We ran r2SCAN+rVV10//rev-vdW-DF2 on the reaction Ni(iPr-amd)2* → Ni(iPr-amd)* + iPr-amd* on Al/Ni-terminated NiAl(110) precovered with 0.6 iPr-amd per nm² (1.64 nm² cell, iPr-amd: N,N'-diisopropylacetamidinate) (remark: the same calculation in rev-vdW-DF2 missed its lab check on clean surfaces' barriers; the layer rearranges into a higher form than its reference, and a lower one may exist; the barrier may be far too high, as the path may not begin at the reactant's lowest pose; the barrier may be far too high, as the top wasn't joined to the reactant; no saddle, as the path falls straight to the products) and found that its energy of the proposed path's top above the adsorbed reactant is 0.79 eV.